Computed values

Ba2CaAl in P4mm by DFT (PBEsol) → elastic constant C13 11.49 GPa, elastic constant C33 19.12 GPa, elastic constant C44 11.04 GPa, Drude plasma energy (mean over directions) 2.909 eV, Drude plasma energy (in the basal plane) 3.269 eV, Drude plasma energy (along c) 2.001 eV